gaseous TiCl2(NMe2)2, name: dichlorobis(dimethylamido)titanium by ωB97M-V without VV10//ωB97X-D3(BJ) -> permanent dipole moment 4.36 D
amorphous Ga2O3, Ga atom (bonded to 4 O; 3.56 Å from the defect) at interstitial H (charge +1; as a hydroxyl; nearest metals Ga at 2.5 Å, Ga at 2.7 Å, Ga at 2.8 Å, Ga at 2.8 Å and Ga at 2.8 Å) by HSE06 on r2SCAN geometries (remark: such values missed their lab check; a learned potential made the glass) -> ⁷¹Ga quadrupolar coupling constant C_Q -11.9 MHz
CH3F* on Cu(111) by r2SCAN+rVV10//rev-vdW-DF2 (remark: the same calculation in rev-vdW-DF2 missed its lab check on binding energies) -> G_ads (harmonic), 10 Pa, 200 °C 0.70 eV, G_ads (harmonic), 10 Pa, 300 °C 0.89 eV, G_ads (harmonic), 10 Pa, 400 °C 1.07 eV
one Nb atom on a free-standing graphene membrane with a F-terminated nanopore made by removing one six-membered ring, with 6 rim atoms bearing one F each by rev-vdW-DF2 on r2SCAN+rVV10 geometries (remark: not checked against measurements; a trap on the path costs more to leave) -> through-plane migration barrier across the sheet from the landing site 0.40 eV
amorphous Si3N4 with 4.3 F and 4.3 NH per nm², reacted H2O (split into OH (on Si) and H (on N)), surface coverage 0.86 nm⁻² by r2SCAN on r2SCAN+rVV10 geometries (remark: one small patch, and a learned potential made the glass; the surface is metastable, as it has a lower form; other products may be lower) -> ΔVL on adsorption with respect to the adsorbate-free substrate -0.47 eV
the gas-phase dissociative ionization e⁻ + CoF2Cl → CoF2⁺ + Cl + 2 e⁻ by CCSD(T)//ωB97X-D3(BJ) (remark: not checked against measurements) -> thermodynamic threshold (T = 0 K) 13.17 eV
HfZrO4 (space group No. 7), native O interstitial adjacent to a native O interstitial, polar orthorhombic polymorph, Hf/Zr ordered in alternate (001) layers, net charge +2, O sites with coordination shells [2 × Hf at 2.04–2.13 Å + 1 × Zr at 2.17 Å] and [2 × Zr at 2.04–2.16 Å + 1 × Hf at 2.13 Å] by DFT-r2SCAN -> q_Bader(O) for one atom 3.1 Å from the defect center (higher of 2 distinct values at this distance) -0.70 e, Bader partial charge q on one zirconium atom lying 3.1 Å from the defect center 2.67 e, Bader partial charge q on one oxygen atom lying 3.3 Å from the defect center -1.30 e, Bader partial charge q on one zirconium atom lying 3.6 Å from the defect center 2.68 e, Bader partial charge q on one oxygen atom lying 3.9 Å from the defect center -1.34 e
amorphous form of InGaZnO4, O atom (bonded to 3 Ga and 1 Zn; to 2 Ga and 1 Zn without the defect; 2.57 Å from the defect) at an O vacancy holding one H (charge +1; as H on metal; the missing O was bonded to 1 Ga and 2 Zn; nearest metals Zn at 1.9 Å, Zn at 2.1 Å, Ga at 2.1 Å, Zn at 2.8 Å and In at 3.3 Å) by LAK on r2SCAN geometries (remark: such values missed their lab check; a learned potential made the glass; includes a lasting rearrangement of the glass) -> ¹⁷O quadrupole coupling C_Q (eQV_zz/h) 2.42 MHz
the reaction CHOH* → COH* + H* on Al-terminated γ-TiAl(110) by harmonic transition-state theory on RPBE//rev-vdW-DF2 -> lg(k_fwd/s⁻¹) at 200 °C 10.8, lg(k_fwd/s⁻¹) at 300 °C 11.2, lg(k_fwd/s⁻¹) at 400 °C 11.5, common logarithm of the rate constant of the back reaction in s⁻¹ per site, at 300 °C and unit coverages 6.0
α-Al2O3 (space group No. 167), As interstitial defect, direction-averaged, q = +3, n_def = 1e20 cm⁻³, carrier-phonon scattering not included by HSE06 (partly with r2SCAN force constants) + T-matrix and Boltzmann transport (remark: the same calculation in r2SCAN missed its lab check on dopants that give free carriers; the defect's scattering is probably a little low) -> 200 K lattice thermal conductivity 39.1 W/mK, 400 K lattice thermal conductivity 18.7 W/mK, 600 K lattice thermal conductivity 13.2 W/mK
indium gallium oxide (amorphous, 1 In per 2 Ga), Ga atom (bonded to 4 O and 1 H; to 4 O without the defect; 1.94 Å from the defect) at interstitial H (charge -1; as H on metal; nearest metals In at 1.8 Å, Ga at 1.9 Å, Ga at 3.2 Å, In at 3.3 Å and Ga at 3.7 Å) by DFT-r2SCAN (remark: not checked against measurements; a learned potential made the glass; usually not the lowest form at this charge; without the cell's charged background, about 0.2 eV higher per unit of positive charge; with the core hole its sign may differ) -> initial-state contribution to the Ga 1s binding energy shift from the average over Ga atoms in the defect-free film -0.21 eV, change in the atom's initial-state Ga 1s binding energy on introducing the defect -0.05 eV
amorphous Ta2O5 with 4.7 OH per nm², reaction Ru(dmbd)(CO)3 → Ru(dmbd)(CO)2* + CO (Ru(dmbd)(CO)3 = tricarbonyl(2,3-dimethylbutadiene)ruthenium), 1.27 nm² cell by HSE06-D3(BJ)//r2SCAN+rVV10 (remark: r2SCAN+rVV10 missed its lab check on barriers; one patch of a glass that a learned potential made; other bonds change too; the slab has a lower form) -> E_TS − E_IS, with the adsorbed state as initial state (IS) 1.89 eV, TS energy relative to separated reactants 0.55 eV
reaction Ir(acac)3* + O* → Ir(CH3C(O)CC(CH3)O)(acac)2* + OH* on Ir(111) precovered with 5.0 O per nm², 1.61 nm² cell, acac: acetylacetonate by harmonic transition-state theory on optB88-vdW//rev-vdW-DF2 (remark: the same calculation in rev-vdW-DF2 missed its lab check on clean surfaces' barriers; the barrier may be too high, as the path starts above the reactants' lowest state; may be too fast, as any rise to the separated fragments isn't counted) -> 200 °C forward rate constant per site at unit coverages, log10(k/s⁻¹) 5.9, 300 °C forward rate constant per site at unit coverages, log10(k/s⁻¹) 7.3, 400 °C forward rate constant per site at unit coverages, log10(k/s⁻¹) 8.3
gaseous SiCl(NHMe), name: chloro(methylamido)silicon by ωB97M-V//ωB97X-D3(BJ) -> cation relaxation energy (E_relaxed − E_neutral geometry) -0.56 eV
cubic Sc2O3 (space group Ia-3), F on O's site, in its lowest form at each charge by DFT-HSE06 (remark: not checked against measurements) -> lowest eigenvalue of the elastic dipole tensor in charge state +1, with the Fermi level at the VBM (positive for lattice expansion) 0.6 eV, elastic dipole tensor, middle principal component, q = +1, E_F at VBM, positive if the defect expands the lattice 1.9 eV, highest elastic dipole principal value for the defect with charge +1, Fermi level at the top of the valence band (expansion positive) 2.0 eV
process HCl + Hf(OH)3(OHf(OH)3) → HfCl(OH)3 + Hf(OH)4 in the aqueous phase, undissociated species, c = 1 mol/L, pure H2O as implicit solvent only by PBE0-D3(BJ)/SMD//B3LYP-D4 (remark: checked against only a few measurements) -> reaction Gibbs energy Δ_rG at 25 °C -39.5 kJ mol⁻¹
(110)-oriented MgF2 surface, reaction Mg* + 2 F* + HI(g) → Mg vacancy + MgFI(g) + HF(g) at a top Mg atom (originally bonded to 5 F), surface area of 1.58 nm² per cell by rev-vdW-DF2//r2SCAN+rVV10 (remark: r2SCAN+rVV10 missed its lab check on which materials etch) -> overall reaction energy, normalized per atom removed 5.24 eV
V_O in a stack of (010) m-HfO2 between W(110) electrodes, monoclinic HfO2 region, 6.3 Å away from the last atomic plane of the electrode at interface 1, bonded to 3×Hf, 9.4×10¹³ cm⁻² by DFT-r2SCAN (remark: one site in one model; another charge is nearly as low) -> defect charge q for the Fermi level at that of the electrode 1 e, number of electrons donated to the metal gate by the defect, Bader partitioning 0.24, nearest Hf-Hf distance spanning the vacancy 3.43 Å
transition state of the gas-phase reaction Hf(CH3O)3Cp + HOSiH2OSiH2OH → Hf(OSiH2OSiH2OH)(CH3O)3 + CpH, singlet path, step 2 of 2; path: direct proton transfer from the second OH; second reactant: a molecular model of a pair of neighbouring silanols; surface modeled: silica by ωB97X-D3(BJ) -> hafnium–oxygen distance for the bond that the reaction forms 2.24 Å, MBO of the Hf–O bond that forms in the reaction 0.48, hydrogen–carbon distance for the bond that the reaction forms 1.10 Å, MBO of the H–C bond that forms in the reaction 0.90, hydrogen–oxygen distance for the bond that the reaction forms 1.22 Å, MBO of the H–O bond that forms in the reaction 0.43
isolated neutral He–Sb atom pair, lowest electronic state found, interaction energy divided by the bare nuclear Coulomb repulsion by scalar-relativistic r2SCAN (remark: not checked against measurements) -> screening function at an interatomic distance of 0.35 Å 0.147, screening function at an interatomic distance of 0.4 Å 0.119, screening function at an interatomic distance of 0.45 Å 0.0981, screening function at an interatomic distance of 0.5 Å 0.0821, screening function at an interatomic distance of 0.6 Å 0.0595, screening function at an interatomic distance of 0.7 Å 0.0437
wurtzite GaN with 6.25% Mg on the cation sublattice compensated by V_N on 2.08% of N sites, fully relaxed, single Ga45Mg3N47 SQS, single domain by DFT (LDA) (remark: the same calculation in r2SCAN+rVV10 missed its lab check) -> piezoelectric coefficient d33 3.3 pm/V, piezoelectric coefficient d31 -1.8 pm/V, piezoelectric coefficient d15 -3.9 pm/V, effective piezoelectric coefficient d33,f of a clamped film along c 2.39 pm/V
a-In–Ga–Zn–O with cation ratio In:Ga:Zn = 1:2:1, Ga atom (neighbours O at 1.87, 1.94, 2.00, 2.00 and 2.03 Å; nearest metal Ga at 2.95 Å; 1.85 Å from the defect) at an O vacancy (charge +1; the missing O was bonded to 3 Ga; nearest metals Ga at 1.8 Å, Ga at 1.9 Å, Ga at 2.1 Å, Zn at 2.7 Å and Ga at 3.6 Å) by DFT-r2SCAN (remark: not checked against measurements; a learned potential made the glass; this method's Ga and In couplings were 30 to 70% too small in two measured radicals; the isotropic part lacks core polarization; this form is never the stable one in HSE06) -> isotropic ⁶⁹Ga hyperfine interaction A_iso 44.8 MHz, ⁶⁹Ga principal hyperfine coupling (smallest in magnitude) 32.9 MHz, ⁶⁹Ga hyperfine principal value (intermediate in magnitude) 34.5 MHz, principal ⁶⁹Ga HFCC (largest in magnitude) 66.9 MHz
hydroxylated rutile SnO2(110) with 4.7 on-top OH and 4.7 bridging OH per square nanometre, reaction OH* + CF3COOH → O2CCF3* + H2O (surface group's replacement), A = 1.29 nm² per surface cell by transition-state theory on RPBE//r2SCAN+rVV10 (remark: not checked against measurements; sensitive to the slab's thickness) -> log10(rate/s⁻¹) per free site from the gas at 1 Torr, 100 °C -16.4, log10(rate/s⁻¹) per free site from the gas at 1 Torr, 200 °C -13.0, log10(rate/s⁻¹) per free site from the gas at 1 Torr, 300 °C -10.8, log10(rate/s⁻¹) per free site from the gas at 1 Torr, 400 °C -9.3, common logarithm of the rate constant in s⁻¹ for the adsorbed reactant to cross the barrier at 100 °C -5.0
hydroxylated α-cristobalite SiO2(101) (single silanols, 4.9 OH/nm²), O atom (in C2HO3Ru; bonded to C; one of 2 alike) of the adsorbed product of the step O-Ru(C5H5)(CO)2* + H2O → O-Ru(OH)(CO)2* + CpH (earlier: RuCpEt(CO)2 binds at O-H and loses Et as C2H6), surface coverage 0.61 nm⁻² by r2SCAN ΔSCF on r2SCAN+rVV10 geometries (remark: not checked against measurements; the product may have lower forms) -> core-level O 1s binding-energy shift (relative to O bonded to C in gaseous RuCpEt(CO)2) 1.27 eV, initial-state part of the O 1s shift (relative to O bonded to C in gaseous RuCpEt(CO)2) 1.61 eV, final-state (screening) part of the O 1s shift (relative to O bonded to C in gaseous RuCpEt(CO)2) -0.34 eV